Relaxed structures from a DFT study of the aqueous oxidation of the Ge-Si bond of Ge(SiH3)(OH)2-SiH3 (a cluster model of SiGe) by H2O2; no further explicit waters, multistep oxidation

They can include metastable forms and fragments. Learned potentials proposed many of the starting structures.

The reactants' complex (1 Ge, 10 H, 4 O and 2 Si atoms, singlet), relaxed in B3LYP-D4 in a continuum of water:
17
pbc="F F F"
O 0.813 -0.669 1.223
Ge 0.011 -0.233 -0.381
O -1.544 0.494 0.26
Si -0.452 -2.295 -1.534
Si 1.174 1.638 -1.348
O -0.764 1.83 2.496
O -0.379 0.654 3.243
H 1.779 -0.749 1.166
H -2.22 -0.17 0.473
H -1.147 -2.002 -2.812
H -1.309 -3.135 -0.662
H 0.838 -2.977 -1.798
H 1.112 2.769 -0.391
H 2.584 1.245 -1.59
H 0.521 2.006 -2.627
H -1.198 1.439 1.692
H 0.181 0.154 2.588

The products' complex (1 Ge, 10 H, 4 O and 2 Si atoms, singlet), relaxed in B3LYP-D4 in a continuum of water:
17
pbc="F F F"
O -0.229 -1.59 0.61
Ge -1.118 -0.118 0.124
O -2.526 -0.279 1.23
Si -1.587 0.209 -2.2
Si 1.118 1.484 1.748
O 2.17 -1.674 -0.722
O -0.154 1.289 0.719
H 0.632 -1.677 0.13
H -3.225 0.367 1.041
H -2.342 1.476 -2.336
H -2.387 -0.942 -2.677
H -0.287 0.285 -2.905
H 0.818 0.921 3.09
H 1.375 2.939 1.873
H 2.335 0.817 1.218
H 2.67 -2.502 -0.64
H 2.735 -1.006 -0.302

An intermediate (1 Ge, 10 H, 4 O and 2 Si atoms, singlet), relaxed in B3LYP-D4 in a continuum of water:
17
pbc="F F F"
O 0.428 -0.021 -1.988
Ge 0.105 0.305 0.048
O -0.056 2.107 -0.508
Si 1.912 0.588 1.625
Si -2.234 -0.019 0.476
O 0.706 -1.607 0.018
O 0.19 -2.431 -1.068
H -0.156 0.5 -2.566
H 0.796 2.53 -0.698
H 2.091 -0.595 2.502
H 1.631 1.782 2.462
H 3.163 0.825 0.857
H -2.548 -1.469 0.531
H -3.034 0.625 -0.596
H -2.57 0.606 1.78
H 0.245 -0.979 -2.143
H -0.669 -2.748 -0.733

An intermediate (1 Ge, 10 H, 4 O and 2 Si atoms, singlet), relaxed in B3LYP-D4 in a continuum of water:
17
pbc="F F F"
O -0.864 0.73 -1.364
Ge 0.663 0.131 -0.175
O 1.55 1.712 -0.042
Si 1.967 -1.047 -1.83
Si -0.454 -0.6 1.874
O -2.056 -0.894 0.927
O -2.687 0.311 0.399
H -0.759 1.612 -1.766
H 1.232 2.252 0.699
H 2.299 -0.115 -2.936
H 1.167 -2.187 -2.342
H 3.21 -1.547 -1.192
H -1.109 0.521 2.623
H -0.63 -2.058 2.165
H 0.915 -0.469 2.572
H -1.693 0.738 -0.782
H -2.75 0.911 1.169

An intermediate (1 Ge, 10 H, 4 O and 2 Si atoms, singlet), relaxed in B3LYP-D4 in a continuum of water:
17
pbc="F F F"
O 0.744 -0.364 1.917
Ge 0.287 1.745 1.879
O 1.078 1.966 0.151
Si -1.94 1.161 0.916
Si -0.077 -1.903 -1.767
O 0.946 -1.156 -0.64
O 1.646 -0.086 -1.335
H 0.825 -0.751 1.004
H 1.391 0.724 -0.771
H -1.927 0.104 -0.137
H -2.878 0.685 1.978
H -2.586 2.362 0.304
H -0.768 -2.918 -0.944
H -1.009 -0.916 -2.347
H 0.749 -2.523 -2.827
H 1.933 2.414 0.251
H 1.586 -0.546 2.367
